{"compound": "amorphous InGaZnO4 generated with a cooling rate of 3 K/ps", "system": "O atom (bonded to 1 Ga and 2 Zn; 3.34 Å from the defect) at interstitial H (charge +1; as a hydroxyl; nearest metals Zn at 2.4 Å, Zn at 2.4 Å, In at 2.6 Å, Zn at 2.7 Å and In at 2.9 Å)", "method": "HSE06 on r2SCAN geometries", "remark": "such values missed their lab check; a learned potential made the glass", "NQCC C_Q for ¹⁷O [MHz]": 5.29}